Calculated properties

Crystal & Symmetry & Method & Result \\
\hline
C$_{11}$H$_5$F$_4$NO & No. 2 & r2SCAN+rVV10 & valence-band hole effective mass at an angle of 6° to a 4.8 m0; hole effective mass at 11° from the normal to the ac plane 18 m0; m$_h$* (15° from c) 26 m0 \\
Li2AgPtF8 & Cmmm & DFT (r2SCAN) & m$_h$* (∥ a) 1.9 m0; effective hole mass along the crystallographic c axis 16 m0 \\